Computed values

PBE0 run on Hg3SSeTe in P3m1 (remark: doubtful: the k-mesh, or the interpolation on it, may be too coarse) finished: calculated minimum vertical band gap = 0.669 eV
r²SCAN run on Cd4SeTe3 in Pmm2, -1.5% biaxial strain in the (100) plane finished: calculated minimum vertical band gap = 1.013 eV
HSE run on Ge3PbSe4 in Cm finished: calculated minimum vertical band gap = 0.563 eV
WC run on O6PbSrTi2 in Pmm2, in the SrPbZr2O6 lattice finished: calculated minimum vertical band gap = 1.888 eV
HSE06@PBE run on CdMg2O4Sn in Pm finished: calculated minimum vertical band gap = 1.536 eV
GGA-PBE run on BeCdSSe in Cm finished: calculated minimum vertical band gap = 1.656 eV
HSE run on GeO8Ti3 in C222 finished: calculated minimum vertical band gap = 4.018 eV
r2SCAN+rVV10 run on GeO8Si2Ti in Immm finished: calculated minimum vertical band gap = 2.138 eV
PBE+rVV10L run on ZrSn2S6 in P-3m1 finished: calculated minimum vertical band gap = 1.492 eV
r²SCAN run on Pb5Se2Te3 in R-3m finished: calculated minimum vertical band gap = 0.849 eV
HSE06@PBE run on HfZr3Se8 in P-42m finished: calculated minimum vertical band gap = 1.521 eV
HSE06@PBE run on Al4As5Ga in I-4 finished: calculated minimum vertical band gap = 2.186 eV
GGA-PBE run on Pb2SSe, sheet finished: calculated minimum vertical band gap = 1.456 eV
GW (G0W0 from LDA) run on cubic PbTiO3 in Pm-3m, started as Pmmm finished: calculated minimum vertical band gap = 2.823 eV
HSE06@PBE run on Ca4P2O in I4/mmm, on the lattice of Ca4As2O finished: calculated minimum vertical band gap = 2.564 eV
GGA-PBE run on GaSc2BN4 in Pm finished: calculated minimum vertical band gap = 1.863 eV